{"formula": "tetragonal ZrTaSi", "sg": "I4/mmm", "xc": "HSE06", "volume per atom [A^3/atom]": 18}